Simulation summary

## chalcopyrite silver thioaluminate, biaxially strained by -1% in the (100) plane
PBEsol+D3 results
energy difference ΔE with respect to the unstrained lattice: 0.832 meV/atom
mean in-plane stress (negative in compression): -0.649 GPa

## TiVGe4 (space group F222), +2.4% biaxial strain in the (001) plane, other dimensions held
SevenNet-l3i5 (machine-learned potential) results
energy difference ΔE with respect to the unstrained lattice: 12.59 meV/atom
mean in-plane stress (negative in compression): 5.052 GPa

## Ir3SmB (space group Pm-3m, cubic), biaxially strained by -1.5% in the (001) plane
PET-OMat-S (machine-learned potential) results
energy difference ΔE with respect to the unstrained lattice: 9.483 meV/atom
mean in-plane stress (negative in compression): -6.766 GPa

## mu-Co7Nb6 (space group R-3m, rhombohedral), +1% uniaxial deformation along [0001]
PET-OMat-S (machine-learned potential) results
energy difference ΔE with respect to the unstrained lattice: 1.116 meV/atom
axial stress under uniaxial loading (tensile positive): 2.615 GPa